Calculations on the gas-phase reaction Ru(C2H5)Cp(CO) + SiH(OSiH3)3 → RuH(Si(OSiH3)3)(C2H5)Cp(CO) (second reactant: a molecular model of a hydride; surface modeled: silica) with r²SCAN-D4//ωB97X-D3(BJ) (remark: not checked against measurements; the bond is only partly broken in the product) yield a ΔH<sub>rxn</sub> at 298 K of -117.5 kJ mol⁻¹.